With LDA, we obtain for Cs₄WTeO₆ (P3) a formation energy of -1.9 eV per atom.